When an O vacancy with added H near the interface of amorphous Al2O3 on bixbyite In2O3(001) (0.1 Å into the amorphous Al2O3 from interface 1) is calculated with DFT-HSE06 (remark: one site in one model; a metastable level; the passivant doesn't stay bonded at the defect; this method missed its lab check), the thermodynamic charge transition level ε(+3/+2) above the valence-band maximum of bixbyite In2O3 is 2.54 eV and the thermodynamic charge transition level ε(+2/+1) above the valence-band maximum of bixbyite In2O3 is 2.32 eV.